DFT results

| Crystal | Space group | Case | Functional | Remark | Smallest-magnitude principal value of the ⁶⁹Ga hyperfine tensor [MHz] | ⁶⁹Ga principal hyperfine coupling constant (second largest in magnitude) [MHz] | ⁶⁹Ga principal hyperfine coupling constant (largest in magnitude) [MHz] |
|---|---|---|---|---|---|---|---|
| hexagonal GaN | - | defect pair of lithium on the gallium site and oxygen on the nitrogen site (Li_Ga–O_N), charge +1, spin 1, about C1 symmetry, nucleus: Ga with 4 N at 1.92 to 1.95 Å, 1.95 Å from the atom with the most spin | HSE06 | the isotropic part lacks core polarization | -50.6 | -52.5 | -52.9 |
| β-Ga2O3 | C2/m | Br on O's site, charge +2, spin 1/2, on the O site with 3 Ga at a mean 1.91 Å, about C1 symmetry, nucleus: Ga with 4 O at 1.80 to 1.93 Å, 1.93 Å from the atom with the most spin | HSE06 | this charge is never the stable one; the isotropic part lacks core polarization | -48.2 | -49.6 | -53.6 |
| zinc-blende GaP | F-43m | gold on the gallium site (Au_Ga), charge +1, spin 3/2, about Td symmetry, nucleus: Ga with 4 P at 2.36 Å, 9.44 Å from the atom with the most spin, mean of 4 alike | HSE06 | the ground state is unsure; the isotropic part lacks core polarization | -1.11 | -1.18 | -1.18 |